Computed values

Formula  Symmetry  System  Functional  Remark  E(−/2−) - E$_{VBM}$ [eV]  E$_{CBM}$ - E(−/2−) [eV]
zinc-blende ZnSe  F-43m  Pt on Zn's site  HSE06  spin-orbit coupling matters here, and is left out; less sure for a partly filled d or f shell; a charge may not be stable; the host's gap may be too narrow  2.34  0.08